When the aqueous cleavage of the Ti-O bond of Ti(OH)3-OTi(OH)3 (a cluster model of TiO2) by HO2⁻ (keeping its O-O bond) (3 further explicit waters, etchant at 1 mol/L, a path on which the metal first binds the new group) is calculated with ωB97M-V/SMD//B3LYP-D4 (remark: this method missed its lab check; includes the metal's uptake of water; the metal may hold too few waters; forms with a further bridge, which can be much lower, were left out), the electronic energy of the second transition state (hydrogen transfer) with respect to the isolated reactants is -117.1 kJ/mol and the E_elec(TS3, H transfer) − ΣE_elec(isolated reactants) is -131.6 kJ/mol.

When the oxidation of the Ge–H bond in the Ge cluster model Ge(GeH3)2F-H by peracetic acid in aqueous solution (extra explicit H2O: 3, etchant: 1 mol/L, reaction type: multistep oxidation) is calculated with ωB97M-V/SMD//B3LYP-D4 (remark: this method missed its lab check; probably too high, as this functional overestimates saddles with a long O-O bond), the electronic energy of the second transition state relative to the separated reactants (Ge-O forms, H-O forms, Ge-H breaks and O-O breaks) is 75.2 kJ/mol.

We ran ωB97M-V/SMD//B3LYP-D4 on Ge–O bond cleavage in Ge(OH)3-OGe(OH)3 (a cluster model of GeO2) by F⁻ in aqueous solution (etchant at 1 mol/L, no additional explicit waters, associative path) (remark: this method missed its lab check; the vibrations don't confirm a saddle; with so few waters the separated reactants lie too high, so the etchant seems too reactive) and found that its electronic energy of TS2 (Ge-O bond cleavage) relative to the separated reactants is -50.7 kJ/mol.

We ran ωB97M-V/SMD//B3LYP-D4 on the aqueous cleavage of the Ge-Ge bond of GeH3-GeH3 (a cluster model of germanium) by OH⁻ with N(CH3)4⁺ (adduct-free direct pathway, 1 M etchant as a preformed complex, 3 added explicit waters) (remark: this method missed its lab check; a structure keeps a stray imaginary mode) and found that its electronic energy of the second transition state (hydrogen transfer) with respect to the isolated reactants is 56.0 kJ/mol.

When H3PO4-mediated Al–N bond scission in the AlN model cluster AlF2(H2O)-NHAl(OH)2(H2O) in water (with 3 extra explicit water molecules and 1 M etchant, route where the new group first attaches to the metal) is calculated with ωB97M-V/SMD//B3LYP-D4 (remark: this method missed its lab check; no saddle was found, so a constrained structure stands in for it; includes the metal's uptake of water; the metal may hold too few waters; forms with a further bridge, which can be much lower, were left out), the electronic energy of TS2 (Al-N bond cleavage) relative to the separated reactants is -62.1 kJ/mol.

When the aqueous oxidation of the Zn-S bond of Zn(OH)(H2O)2-SH (a cluster model of ZnS) by H2O2 (3 further explicit waters, etchant at 1 mol/L, multistep oxidation) is calculated with ωB97M-V/SMD//B3LYP-D4 (remark: this method missed its lab check; probably too high, as this functional overestimates saddles with a long O-O bond; includes the metal's uptake of water; the metal may hold too few waters), the electronic energy of the second transition state relative to the separated reactants (Zn-O forms, S-O forms, Zn-S breaks, O-O breaks and H transfer) is 53.6 kJ/mol.

When the wet-chemical oxidation by H2O2 of the Si-C bond of Si(OH)F2-CH2SiH3, a molecular cluster representing SiC or SiCO, in water (extra explicit H2O: 3, etchant: 1 mol/L, reaction type: multistep oxidation) is calculated with ωB97M-V/SMD//B3LYP-D4 (remark: this method missed its lab check; probably too high, as this functional overestimates saddles with a long O-O bond), the ΔE_TS2 vs. isolated reactants, C-O formation + Si-C scission + O-O scission + H transfer is 81.3 kJ/mol.